Formula, Case, Method, Remark, Ground-state Bader charge of Ir [e], "net Bader charge of the core-ionized iridium atom, core-hole charge included [e]"
bare Ir(111), "surface Ir atom (bonded to 9 Ir, and to Ga of the adsorbate; level with the adsorbate-free surface's top heavy atom) beside intact adsorbed GaCl3, coverage 0.98 per nm²", r2SCAN on r2SCAN+rVV10 geometries, "at best metastable, as a reacted form is lower", -0.30, -0.45